DFT results

According to ωB97M-V//PBE0-D3(BJ), gaseous WCl has a ground-state spin multiplicity of 6.